DFT results

We ran PBEsol on orthorhombic Mn2Fe2PdNi11 (No. 38) and found that its cell parameter a is 3.524 Å, its b-axis length is 14.16 Å, its c is 7.073 Å, its mass density is 9.161 g cm⁻³, its mean NN distance is 2.450 Å and its smallest first-neighbour distance of iron is 2.444 Å.